Calculated properties

interface-adjacent H interstitial in the SiO2/GaN(1-100) heterostructure, d = 5.3 Å from interface 1 into GaN, 1 N bond(s) for q = +1, 3 Ga bond(s) for q = -1 by r2SCAN (remark: one site in one model; a metastable level in HSE06; the same calculation in HSE06 missed its lab check) -> 0/-1 trap level above the GaN valence band edge 1.39 eV